HSEsol gives Hf1 O4 Ta1 [P4̄2₁m] a computed energy band gap of 0.00 eV.
PBEsol+DMFT gives Fe5 Mn2 Ti1 [I4/mmm] (biaxially strained by -1.5% in the (001) plane) a computed energy band gap of 0.00 eV.
PBEsol predicts that Co7 Nb1 [Fm3̄m] has a computed energy band gap of 0.00 eV.
r²SCAN+rVV10 predicts that ordered Sn₂.₅Si₀.₅C₂ [R3m] (pressure: 8 GPa) has a computed energy band gap of 0.00 eV.
PBEsol gives Nb6PdGa [P3] a computed energy band gap of 0.00 eV.
HSE06+D3 predicts that C₁₆H₄Cl₄N₄ [P1̄] (pressure: 1 GPa) has a computed energy band gap of 2.31 eV.
r2SCAN gives Ca2ZnSb2 [C2/m] (+2% biaxial strain in the (010) plane, other dimensions held) (remark: doubtful: the gap is so narrow that the bands may be crossed or inverted) a computed energy band gap of 0.13 eV.
rVV10 gives C15 NbCr₂ (pressure: 1.5 GPa) a computed energy band gap of 0.00 eV.
HSE06 predicts that Au1 Lu1 Pd4 [F4̄3m] has a computed energy band gap of 0.00 eV.
vdW-DF-cx gives Lu6In2N [Fm-3m] a computed energy band gap of 0.00 eV.
r2SCAN predicts that Al3 Fe5 [Im3̄m] (biaxially strained by -1% in the (001) plane) has a computed energy band gap of 0.00 eV.
PBEsol gives Mo2VSi2 [P4/mbm] (+1.2% biaxial strain in the (001) plane) a computed energy band gap of 0.00 eV.